DFT results

Q: What does DFT (r2SCAN) give for Na2TaNbO6 (Pmm2) (at 12 GPa) (remark: doubtful)?
A: The hole mass (harmonic mean over directions) is 1.531 m_e.

Task: estimate the DFT-PBEsol result for LaYLu2O6 (Pm).
Answer: hole mass (harmonic mean over directions) 1.003 m_e

Task: estimate the DFT-PBEsol result for MgLaInO4 (I4mm) (remark: doubtful).
Answer: hole mass (harmonic mean over directions) 2.440 m_e

Task: estimate the DFT-PBEsol result for Cs2CdPbBr6 (Fm-3m) (+2% biaxial strain in the (001) plane, other dimensions held).
Answer: hole mass (harmonic mean over directions) 0.510 m_e, energy relative to the unstrained cell 5.094 meV/atom and mean in-plane stress, positive in tension 1.092 GPa

Task: estimate the vdW-DF-cx result for Pb3VPO8 (R3m).
Answer: hole mass (harmonic mean over directions) 1.797 m_e

Q: What does DFT-PBE give for Pb3ZrTi2O9 (P-3m1)?
A: The hole mass (harmonic mean over directions) is 0.516 m_e, the shear modulus (Hill average) is 74.08 GPa, the Young's modulus (Hill average) is 183.7 GPa, the elastic constant C11 is 236.6 GPa and the elastic constant C12 is 77.86 GPa.

Task: estimate the GLLB-SC result for CdSnO2 (P4/nmm) (at 3 GPa).
Answer: hole mass (harmonic mean over directions) 0.751 m_e

Q: What does DFT (LDA) give for Al2Zr2O7 (C2/m) (at 8 GPa)?
A: The hole mass (harmonic mean over directions) is 1.571 m_e.

Task: estimate the LDA+SOC result for Sn2HfGeP4 (Cm).
Answer: hole mass (harmonic mean over directions) 0.701 m_e

Task: estimate the DFT (r2SCAN) result for Na2SnTeO6 (R-3).
Answer: hole mass (harmonic mean over directions) 3.313 m_e

Q: What does DFT (r2SCAN) give for HgZnS2 (P63mc) (+2.25% shear strain between [1-100] and [0001])?
A: The hole mass (harmonic mean over directions) is 0.286 m_e, the energy relative to the unstrained cell is 0.725 meV/atom and the shear stress is 0.457 GPa.

Q: What does mBJ give for GePb2O6 (C2)?
A: The hole mass (harmonic mean over directions) is 2.646 m_e.

Task: estimate the mBJ result for BaSrHf2O6 (Amm2) (+2% biaxial strain in the (001) plane).
Answer: hole mass (harmonic mean over directions) 1.458 m_e

Task: estimate the r²SCAN+D4 result for Ba4Cu2O3Se3 (Cm).
Answer: hole mass (harmonic mean over directions) 0.313 m_e

Q: What does DFT-PBE give for TaSbO5 (Cmmm)?
A: The hole mass (harmonic mean over directions) is 2.306 m_e and the energy relative to the Cmcm order is 12.02 meV/atom.

Task: estimate the DFT-PBEsol result for AlGe2TaO6 (Fm-3m) (remark: doubtful).
Answer: hole mass (harmonic mean over directions) 0.415 m_e

Task: estimate the DFT-PBE result for KLaAl2As2 (Pm) (remark: doubtful: the gap is so narrow that the bands may be inverted).
Answer: hole mass (harmonic mean over directions) 0.233 m_e

Task: estimate the DFT (LDA) result for K2PbGeO4 (C2).
Answer: hole mass (harmonic mean over directions) 2.863 m_e

Task: estimate the DFT (r2SCAN) result for Ag6ScAl5O12 (P-31m) (remark: doubtful).
Answer: hole mass (harmonic mean over directions) 4.410 m_e

Task: estimate the PBE+D3(BJ) result for Ga2SeS (P6_3mc) (+0.75% biaxial strain in the (0001) plane).
Answer: hole mass (harmonic mean over directions) 0.305 m_e, energy relative to the unstrained cell 0.784 meV/atom and mean in-plane stress, positive in tension 0.871 GPa

Task: estimate the mBJ result for Ga2Al5As7 (C2) (C2 order with 48% unlike pairs).
Answer: hole mass (harmonic mean over directions) 0.274 m_e

Q: What does DFT-PBE give for W3MoS7Se (P3m1)?
A: The hole mass (harmonic mean over directions) is 0.835 m_e.

Task: estimate the DFT-PBE result for HfGeSi2O8 (I-4m2).
Answer: hole mass (harmonic mean over directions) 2.051 m_e

Q: What does DFT (r2SCAN) give for TaNb2VO10 (Pm) (+2% uniaxial strain along [010])?
A: The hole mass (harmonic mean over directions) is 2.609 m_e, the energy relative to the unstrained cell is 3.580 meV/atom and the uniaxial stress, positive in tension is 4.469 GPa.